Computed values

Within DFT-r2SCAN, ReCaNaC2 (Pnma, No. 62) is found to have an enthalpy of formation of 0.2 eV per atom.

Within r2SCAN+rVV10, FeLiS2 (I-42d, No. 122) is found to have a volume of 19 Å3/atom.

H3P2OBr3 (Cm, No. 8) was studied in r2SCAN+D3, where its volume equals 21 Å3/atom.

Within DFT-r2SCAN, Ag3In(PO4)2 (C2/m) is found to have an enthalpy of formation of -1.7 eV per atom.